First-principles data

1. H/Si(001)-(2×1), H-covered everywhere but the reaction site, reaction PH2* + H* → PH* + H2(g) (elimination from an adsorbed fragment; the group's H leaves with the other site's H, and its P atom bonds to that site) at the two atoms of one dimer (Si-PH2 and Si-H), surface supercell of 2.36 nm²: transition-state theory on r²SCAN+rVV10 (remark: not checked against measurements; a spin crossing wasn't calculated) log10(k/s⁻¹) at 400 °C -3.6, log10(k/s⁻¹) at 600 °C 0.5, log10(k/s⁻¹) at 800 °C 3.2, log10(k/s⁻¹) at 1000 °C 5.0
2. clean Si(001)-2×1 with one As atom at the nearest top-layer site of the same type, not bonded to the site, reaction SiH3CH3(g) → SiH2CH3* + H* (dissociative adsorption) at the two atoms of one dimer (bare Si and bare Si), surface supercell of 2.36 nm²: transition-state theory on rev-vdW-DF2//r²SCAN+rVV10 (remark: r2SCAN+rVV10 missed its lab check on barriers) log10 k_ads→TS (k in s⁻¹) at 800 °C 10.6, log10 k_ads→TS (k in s⁻¹) at 1000 °C 10.9